First-principles data

We ran r2SCAN and r2SCAN+rVV10 on BPS4 (space group I222, no. 23) and found that its refractive index for light polarized along the a axis is 2.405, its refractive index for light polarized along the b axis is 1.891 and its index of refraction for c-polarized light is 1.961.
When BaCu2F8 (space group C2, no. 5) is calculated with r2SCAN, the index of refraction (polarization at polar angle 76° from z, azimuth 0° from x) is 1.717, the refractive index for light polarized along the b axis is 1.884 and the index of refraction (polarization at polar angle 14° from z, azimuth 180° from x) is 2.003.
When ordered RuAs0.5P1.5 (space group Pm, no. 6) is calculated with r2SCAN, the refractive index for light polarized along the b axis is 3.950, the index of refraction (polarization at polar angle 83° from z, azimuth 0° from x) is 4.307 and the index of refraction (polarization at polar angle 7° from z, azimuth 180° from x) is 4.472.
As measured, KBe2(BO3)F2 (R32) has a refractive index of 1.487 (at 400 nm, in the basal plane) and a refractive index of 1.41 (at 400 nm, along c). When KBe2(BO3)F2 (space group R32, no. 155) is calculated with r2SCAN, the ordinary refractive index is 1.491 and the index of refraction for c-polarized light is 1.411.
We ran r2SCAN and r2SCAN+rVV10 on ZnIn2Te4 (space group I-42m, no. 121) and found that its ordinary refractive index is 2.956 and its index of refraction for c-polarized light is 2.966.
We ran r2SCAN on chalcopyrite BeSnAs2 and found that its ordinary refractive index is 3.425 and its index of refraction for c-polarized light is 3.310.
When MgGeF4 (space group C2, no. 5) is calculated with r2SCAN, the index of refraction (polarization at polar angle 77° from z, azimuth 0° from x) is 1.532, the index of refraction (polarization at polar angle 13° from z, azimuth 180° from x) is 1.542 and the refractive index for light polarized along the b axis is 1.580.
When ordered In1.5Ga0.5O3 (space group Cmc21, no. 36) is calculated with r2SCAN, the refractive index for light polarized along the a axis is 2.105, the refractive index for light polarized along the b axis is 2.086 and the index of refraction for c-polarized light is 2.127.
When AgTaWO6 (space group R3, no. 146) is calculated with r2SCAN, the ordinary refractive index is 2.422 and the index of refraction for c-polarized light is 2.327.
We ran r2SCAN on MgSc2HfO6 (space group R3) and found that its ordinary refractive index is 2.037 and its index of refraction for c-polarized light is 1.974.
When Ca2MgAsP (space group Cmc21, no. 36) is calculated with r2SCAN, the refractive index for light polarized along the a axis is 2.729, the refractive index for light polarized along the b axis is 2.716 and the index of refraction for c-polarized light is 2.725.
We ran r2SCAN and r2SCAN+rVV10 on NH4Be2(BO3)F2 (space group R3, no. 146) and found that its ordinary refractive index is 1.517 and its index of refraction for c-polarized light is 1.443.
When WSeS (space group P-6m2) is calculated with r2SCAN and r2SCAN+rVV10, the ordinary refractive index is 3.744 and the index of refraction for c-polarized light is 2.436.
We ran r2SCAN on Bi14Mo5O36 (space group C2, no. 5) and found that its index of refraction (polarization at polar angle 44° from z, azimuth 180° from x) is 2.307, its refractive index for light polarized along the b axis is 2.308 and its index of refraction (polarization at polar angle 46° from z, azimuth 0° from x) is 2.320.
Experimentally, CaGa2O4 (phase not stated) has a refractive index of 1.751 (at 589 nm, least principal value). We ran r2SCAN on CaGa2O4 (space group Ama2, no. 40) and found that its refractive index for light polarized along the a axis is 1.772, its refractive index for light polarized along the b axis is 1.778 and its index of refraction for c-polarized light is 1.814.
When Mg2Cd2TeSe3 (space group C2) is calculated with r2SCAN, the index of refraction (polarization at polar angle 63° from z, azimuth 180° from x) is 2.325, the refractive index for light polarized along the b axis is 2.326 and the index of refraction (polarization at polar angle 27° from z, azimuth 0° from x) is 2.329.
We ran r2SCAN on AgBiMo2O8 (space group I-4m2, no. 119) and found that its ordinary refractive index is 2.059 and its index of refraction for c-polarized light is 2.255.
We ran r2SCAN and r2SCAN+rVV10 on Ba2MgAs2 (space group Cmc21, no. 36) and found that its refractive index for light polarized along the a axis is 2.850, its refractive index for light polarized along the b axis is 2.773 and its index of refraction for c-polarized light is 2.873.
When KPrSiS4 (space group P21) is calculated with r2SCAN and r2SCAN+rVV10, the index of refraction (polarization at polar angle 3° from z, azimuth 0° from x) is 1.943, the refractive index for light polarized along the b axis is 2.147 and the index of refraction (polarization at polar angle 87° from z, azimuth 180° from x) is 2.199.
When K2Se2 (space group P-62m, no. 189) is calculated with r2SCAN and r2SCAN+rVV10, the ordinary refractive index is 1.712 and the index of refraction for c-polarized light is 2.093.
When CaZnOS (space group Cmc21, no. 36) is calculated with r2SCAN, the refractive index for light polarized along the a axis is 2.166, the refractive index for light polarized along the b axis is 2.038 and the index of refraction for c-polarized light is 2.022.
We ran r2SCAN on MgCdSi2P4 (space group I-4, no. 82) and found that its ordinary refractive index is 2.945 and its index of refraction for c-polarized light is 2.933.
We ran r2SCAN on MgZr(SO4)3 (space group R3c, no. 161) and found that its ordinary refractive index is 1.602 and its index of refraction for c-polarized light is 1.581.
When Sr2SeO5 (space group I4mm, no. 107) is calculated with r2SCAN, the ordinary refractive index is 1.788 and the index of refraction for c-polarized light is 1.714.
We ran r2SCAN and r2SCAN+rVV10 on LiTcO4·3H2O (space group P63mc, no. 186) and found that its ordinary refractive index is 1.684 and its index of refraction for c-polarized light is 1.615.
When ordered InSe0.75S0.25 (space group P63mc, no. 186) is calculated with r2SCAN and r2SCAN+rVV10, the ordinary refractive index is 2.665 and the index of refraction for c-polarized light is 2.569.
As measured, ZnS (wurtzite, P63mc) has a refractive index of 2.33 (single crystal, at 671 nm, in the basal plane, artificial crystals, microscope) and a refractive index of 2.35 (single crystal, at 671 nm, along c, artificial crystals, microscope). When 15R-ZnS (space group R3m, no. 160) is calculated with r2SCAN, the ordinary refractive index is 2.317 and the index of refraction for c-polarized light is 2.336.
When SrAgInF6 (space group P42nm, no. 102) is calculated with r2SCAN, the ordinary refractive index is 1.491 and the index of refraction for c-polarized light is 1.520.
When Sr(AsF6)2 (space group I-42d) is calculated with r2SCAN, the ordinary refractive index is 1.322 and the index of refraction for c-polarized light is 1.339.
When CaZnOSe (space group P63mc, no. 186) is calculated with r2SCAN, the ordinary refractive index is 2.276 and the index of refraction for c-polarized light is 2.078.
We ran r2SCAN on Cs2LiPO4 (space group Cmc21, no. 36) and found that its refractive index for light polarized along the a axis is 1.638, its refractive index for light polarized along the b axis is 1.627 and its index of refraction for c-polarized light is 1.621.
We ran r2SCAN on AgCu2PS4 (space group Pmn21) and found that its refractive index for light polarized along the a axis is 2.766, its refractive index for light polarized along the b axis is 2.786 and its index of refraction for c-polarized light is 2.842.